HSE06-D3(BJ)//r²SCAN+rVV10 run on bare bixbyite-type In₂O₃(111), reaction In* + BCl3(g) → [1 B in In's place]* + InCl3(g) at a top In atom (originally bonded to 5 O), 1.78 nm² cell (remark: not checked against measurements) finished: energy change of the conversion reaction = -0.03 eV
rev-vdW-DF2//r²SCAN+rVV10 run on bare bixbyite-type Y₂O₃(111), reaction Y* + BF3(g) → [1 B in Y's place]* + YF3(g) at a top Y atom (originally bonded to 5 O), 1.94 nm² cell (remark: not checked against measurements) finished: energy change of the conversion reaction = 2.29 eV
rev-vdW-DF2//r²SCAN+rVV10 run on bare (111) facet of Cu₂O, reaction Cu* + BF3(g) → [1 B in Cu's place, with 2 F adsorbed]* + CuF(g) at a top Cu atom (originally bonded to 1 O), 1.24 nm² cell (remark: not checked against measurements; a state may be metastable; another spin state is close in energy; its electronic state is in doubt; the new atom lies far from the old one's site) finished: energy change of the conversion reaction = 2.19 eV
r²SCAN+rVV10 run on clean hexagonal La₂O₃(0001) surface, reaction La* + SnCl4(g) → [1 Sn in La's place, with 1 Cl adsorbed]* + LaCl3(g) at a top La atom (originally bonded to 6 O), 1.20 nm² cell (remark: not checked against measurements) finished: energy change of the conversion reaction = 0.48 eV
rev-vdW-DF2//r²SCAN+rVV10 run on bare (100) facet of MgO, reaction Mg* + NbCl5(g) → [1 Nb in Mg's place, with 3 Cl adsorbed]* + MgCl2(g) at a top Mg atom (originally bonded to 5 O), 1.41 nm² cell (remark: not checked against measurements) finished: energy change of the conversion reaction = -1.20 eV
HSE06-D3(BJ)//r²SCAN+rVV10 run on clean α-Fe₂O₃(011̄2), reaction Fe* + TiCl4(g) → [1 Ti in Fe's place, with 1 Cl adsorbed]* + FeCl3(g) at a top Fe atom (originally bonded to 5 O), 1.35 nm² cell (remark: not checked against measurements) finished: energy change of the conversion reaction = -1.23 eV
HSE06-D3(BJ)//r²SCAN+rVV10 run on bare anatase TiO2(101), reaction Ti* + NbF5(g) → [1 Nb in Ti's place, with 1 F adsorbed]* + TiF4(g) at a top Ti atom (originally bonded to 5 O), 1.55 nm² cell (remark: not checked against measurements) finished: energy change of the conversion reaction = -0.84 eV
ωB97M-V//r²SCAN+rVV10 run on clean (1̄11)-oriented slab of monoclinic ZrO₂, reaction Zr* + TiCl4(g) → [1 Ti in Zr's place]* + ZrCl4(g) at a top Zr atom (originally bonded to 6 O), 1.33 nm² cell (remark: not checked against measurements) finished: energy change of the conversion reaction = 0.74 eV